First-principles data

Ag2ClBr in Fmm2
functional: DFT-HSE06
volume: 32.9 Å³ per atom

Na4Ag2ICl5 in C2/m
functional: MACE-MPA-0 (machine-learned potential)
volume: 24.6 Å³ per atom